Relaxed structures from a DFT study of the gas-phase ligand exchange Co(CH2CHCH2)(CO)3 + Al(CH3)3 → Co(CH3)(CO)3 + Al(CH2CHCH2)(CH3)2

They can include metastable forms and fragments. Learned potentials proposed many of the starting structures.

A free molecule (4 C, 1 Co, 3 H and 3 O atoms, triplet), relaxed in ωB97X-D3(BJ):
11
pbc="F F F"
Co -0.007 0.348 -0.167
C -1.02 -1.369 -0.143
H -2.065 -1.179 0.165
H -0.612 -2.141 0.529
H -1.048 -1.798 -1.162
C 1.798 -0.171 -0.487
O 2.819 -0.631 -0.671
C 0.147 0.836 1.668
O 0.166 0.987 2.793
C -0.066 2.052 -1.008
O -0.112 3.066 -1.517

The reactants' complex (1 Al, 9 C, 1 Co, 14 H and 3 O atoms, singlet), relaxed in ωB97X-D3(BJ):
28
pbc="F F F"
Co -0.261 0.645 1.332
C -1.489 1.967 0.317
H -2.017 2.555 1.072
H -1.079 2.54 -0.519
C -1.844 0.617 0.095
H -1.678 0.152 -0.878
C -2.161 -0.171 1.225
H -2.273 -1.25 1.091
H -2.738 0.26 2.048
C 0.41 -0.94 1.821
O 0.771 -1.933 2.245
C -0.503 1.423 2.988
O -0.641 1.9 4.01
C 1.187 1.535 0.773
O 2.067 2.201 0.495
Al 0.773 -0.677 -1.028
C 0.519 0.741 -2.378
H 1.051 1.678 -2.144
H 0.963 0.367 -3.32
H -0.527 0.999 -2.614
C 2.648 -1.059 -0.555
H 2.778 -1.729 0.311
H 3.269 -0.164 -0.387
H 3.093 -1.586 -1.42
C -0.415 -2.253 -1.108
H -1.477 -2.044 -1.319
H -0.054 -2.881 -1.945
H -0.37 -2.891 -0.21

The reactants' complex (1 Al, 9 C, 1 Co, 14 H and 3 O atoms, singlet), relaxed in ωB97X-D3(BJ):
28
pbc="F F F"
Co 1.004 1.115 1.014
C -0.732 2.035 0.502
H -1.295 2.328 1.399
H -0.505 2.945 -0.071
C -1.513 1.096 -0.343
H -1.47 1.265 -1.427
C -2.241 0.032 0.072
H -2.813 -0.566 -0.643
H -2.365 -0.204 1.134
C 2.522 0.228 1.457
O 3.463 -0.347 1.73
C 0.047 0.295 2.268
O -0.547 -0.081 3.17
C 1.655 2.768 1.312
O 1.956 3.828 1.608
Al -0.083 -1.028 -0.682
C 0.166 -2.398 0.708
H -0.668 -2.436 1.429
H 0.2 -3.388 0.218
H 1.093 -2.292 1.295
C -0.878 -1.679 -2.362
H -1.308 -0.877 -2.988
H -1.672 -2.427 -2.193
H -0.107 -2.177 -2.979
C 1.305 0.326 -1.211
H 0.856 0.686 -2.151
H 1.756 1.253 -0.791
H 2.174 -0.301 -1.478

An intermediate (1 Al, 9 C, 1 Co, 14 H and 3 O atoms, singlet), relaxed in ωB97X-D3(BJ):
28
pbc="F F F"
Co 1.612 0.874 0.391
C 1.453 0.319 -1.55
H 1.026 1.17 -2.102
H 2.447 0.082 -1.959
C 0.578 -0.867 -1.627
H 1.029 -1.823 -1.327
C -0.731 -0.894 -1.977
H -1.282 -1.838 -2.02
H -1.234 -0.001 -2.36
C 2.274 -0.739 0.71
O 2.853 -1.714 0.855
C 1.625 1.307 2.149
O 1.609 1.561 3.257
C 2.739 2.174 -0.183
O 3.554 2.864 -0.584
Al -1.167 -0.367 0.318
C -0.677 1.571 0.3
H -1.237 1.879 -0.601
H -1.216 1.98 1.172
H 0.233 2.209 0.223
C -3.111 -0.446 -0.006
H -3.455 -1.466 -0.249
H -3.465 0.224 -0.809
H -3.646 -0.15 0.916
C -0.535 -1.754 1.564
H 0.123 -2.512 1.107
H 0.011 -1.345 2.431
H -1.411 -2.296 1.962
